formula  space group  theory  remark  mixing energy relative to CaO and CaSe in the Fm-3m structure [meV per atom]
tetragonal Ca2SeO  P4/mmm, tetragonal  WC  doubtful: it includes the strain energy of another functional's geometry  416.4